First-principles data

crystal, space group, case, theory, remark, result
In3GaO6, R-3, Mg on In's site, r2SCAN with HSE06 band edges, further charges may be stable, ε(0/-) − Ev 1.05 eV; Ec − ε(0/-) 1.95 eV
Li8Nb2O9, P-1, "N_O defect, Wyckoff 2i, x = 0.1, y = 0.38, z = 0.66, growth conditions giving the defect its lowest formation energy", r2SCAN with HSE06 band edges, further charges may be stable, formation energy E_f of the defect with charge +3 for a Fermi level at the top of the valence band -2.62 eV; formation energy E_f of the defect with charge +2 for a Fermi level at the top of the valence band -1.47 eV; formation energy E_f of the defect with charge +1 for a Fermi level at the top of the valence band 0.65 eV; formation energy E_f of the defect with charge 0 for a Fermi level at the top of the valence band 2.25 eV; formation energy E_f of the defect with charge -1 for a Fermi level at the top of the valence band 4.25 eV
thoreaulite (SnTa2O6), -, "Va_Ta defect, Δμ at the growth limit of lowest defect ΔHf", r2SCAN with HSE06 band edges, -, formation energy ΔEf with the Fermi level at the center of the bandgap 4.00 eV
Ba6Bi3O2(101) surface, I4/mmm, Ba termination above O, r2SCAN+rVV10, -, displacement of surface barium atoms away from the middle of the slab -0.01 Å
CaV0.75Zr0.25O3, Pnma, disordered solid solution, DFT-HSE06, -, theoretical electronic band gap 2.0 eV
Cu2CdSiSe2S2, C2, "copper hopping between interstitial positions, ion charge: 1, path: the easiest that leads in all three directions", r2SCAN on a learned potential's paths, -, migration energy for three-dimensional diffusion 0.31 eV
Rb2Bi2(SeO3)3F2, Cm, "F migration by the vacancy mechanism, charge: -1, path: the easiest", r2SCAN on a learned potential's paths, -, diffusion energy barrier 0.48 eV
KOH·4H2O(010) surface, P21/c, H termination above H and O, r2SCAN+rVV10, -, displacement of surface hydrogen atoms away from the middle of the slab 0.06 Å